Calculations on Si<sub>3</sub>H<sub>8</sub>* → SiH<sub>3</sub>SiH<sub>2</sub>* + SiH<sub>3</sub>* on the Co/Si-terminated CoSi(100) surface with 0.6 iPr-dad nm⁻² preadsorbed (1.56 nm² cell, iPr-dad: 1,4-diisopropyl-1,4-diazabutadiene) with rev-vdW-DF2 (remark: not checked against measurements; an adsorbate has partly split; an adsorbed state may be short-lived; it may split as it lands) yield a ΔE of reaction with adsorbates at infinite separation of -0.65 eV.
With rev-vdW-DF2, we obtain for the surface reaction NH<sub>2</sub>NH_ads → NH<sub>2</sub>_ads + NH_ads over Ir(100) (remark: not checked against measurements) a ΔE of reaction with adsorbates at infinite separation of -1.56 eV.
Calculations on the reaction Al(iPr-amd)(C2H5)2* → Al(iPr-amd)(C2H5)* + C2H5* on Al-terminated NiAl(100) (iPr-amd: N,N'-diisopropylacetamidinate) with optB88-vdW//rev-vdW-DF2 (remark: this method puts whole depositions too far uphill; a bond is so stretched that an adsorbate may be little more than its pieces) yield a ΔE of reaction with adsorbates at infinite separation of -1.05 eV.
With r²SCAN+rVV10//rev-vdW-DF2, we obtain for SiH<sub>2</sub>I<sub>2</sub>* dissociating into SiHI<sub>2</sub>* and H* on Ni/Si-terminated NiSi (111) precovered with 1.9 1-dimethylamino-2-propoxide per square nanometre (1.54 nm² cell, dmap: 1-dimethylamino-2-propoxide) (remark: not checked against measurements; the layer rearranges into a lower form than its reference; the layer has a lower arrangement that the search missed) a ΔE of reaction with adsorbates at infinite separation of -1.37 eV.